First-principles data

ScTiZr₆Cu₄ (I4mm, No. 107), biaxially strained by +2.4% in the (001) plane | DFT-r2SCAN | lattice strain Δd/d_0 of the (001) planes: -2.732 %
Ba₄As₂ClBr (P2/m, No. 10) | DFT-PBEsol | min. optical phonon freq. at Γ (imag. as negative): 45.91 cm^-1
RbHgInBr₆ (P312, No. 149) | r²SCAN+D3(BJ)-ATM (remark: without LO-TO splitting) | top zone-centre optical mode: 183 cm^-1
SrLaAgSeTe₂ (Cmcm, No. 63) | PET-OMat-S (machine-learned potential) | volume: 31.1 Å³/atom
Rb₂ZrCl₆ (P3̄m1, No. 164) | DFT-r2SCAN | heat of formation: -2.28 eV atom⁻¹
NbCr₃ (Immm, No. 71) | DFT-HSE06 | min. optical phonon freq. at Γ (imag. as negative): 193.8 cm^-1
TiCo₅ (Cmmm, No. 65), keeping the TiIr₅ lattice | LDA (VWN) (remark: doubtful) | magnetic moment: 1.09 μB/atom
BaPbTe₂ (R3̄m, No. 166) | DFT-PBEsol | elastic constant C13: 31.06 GPa | elastic constant C33: 54.51 GPa | elastic constant C44: 33.25 GPa | polycrystalline Poisson's ratio ν (Hill average): 0.278 | isotropic aggregate V_P: 3.104 km s⁻¹ | transverse wave speed c_T in a polycrystalline solid: 1.722 km s⁻¹
Al₄PAs₂Sb (R3m, No. 160), +3% [0001] uniaxial strain, lateral dimensions fixed | DFT-r2SCAN | strain energy: 9.604 meV per atom | stress along the uniaxial loading direction (positive for tension): 4.229 GPa
Cs₂SrSn₂Se₄ (C2/m, No. 12) | DFT (LDA) (remark: doubtful: it includes the strain energy of another functional's geometry) | heat of formation: -1.09 eV atom⁻¹
Sr₄CdS₅ (I4/mmm, No. 139) | r²SCAN+D4 | average electronic part of the relative permittivity: 4.967 | directionally averaged long-wavelength refractive index: 2.229 | birefringence (n_e − n_o): -0.029
SnSb₂Te₄ (R3̄m, No. 166), uniaxial [11̄00] strain of -1% | DFT-HSE06 | calculated band gap: 0.54 eV
MgSe2 (C2/m) | DFT (LDA) | calculated band gap: 0.00 eV
ScIn₂AlN₄ (Cmmm, No. 65), uniaxial [001] strain of -1% | DD-RSH-CAM | calculated smallest direct gap: 2.188 eV
Al₂BP₃ (P3m1, No. 156), under an applied pressure of 4.5 GPa | DFT-r2SCAN | (V − V_0)/V_0: -4.050 %
MgSe (P4₂/mnm, No. 136), [001]–[110] shear strain: +1.12% | TASK | calculated smallest direct gap: 5.165 eV [experimental value: unstrained MgSe (zincblende, F-43m): band gap 4.0 eV]